Calculated properties

optB88-vdW gives TaWN (P31m) an average DOS within approximately ±0.4 eV of the Fermi level of 0.475 states/eV per atom.
PBEsol gives the Al_{B} defect in SrPt2B (P3_212) (1 out of 9) an average DOS within approximately ±0.4 eV of the Fermi level of 0.354 states/eV per atom.
vdW-DF3-opt1 gives AlB2-type yttrium diboride (P6/mmm) an average DOS within approximately ±0.4 eV of the Fermi level of 0.336 states/eV per atom.
HISS predicts that the V_{In} (q = 0) defect (site 2 of 3) in Ca2AgIn8 (P4/mmm) (33 atoms/cell) has an average DOS within approximately ±0.4 eV of the Fermi level of 0.357 states/eV per atom.